Calculated properties

[HSE06-D3(BJ)//r2SCAN+rVV10] amorphous Si3N4, surface groups: 4.3 NH2/nm² + 4.3 NH/nm², reaction [C6H5S]* + MoCl5 → Cl* + [C6H5S]MoCl4 at a full inhibitor layer of benzenethiol (bound by PhSH + NH2* → C6H5S* + NH3; 3.4 per nm²), 1.16 nm² cell (remark: not checked against measurements; its edge-sharing tetrahedra may be unusually reactive; one patch of a glass that a learned potential made; the slab has a lower form): ΔE_r for forming the adsorbed products from the non-interacting reactants = -1.14 eV, ΔE, separated reactants → separated products = -0.07 eV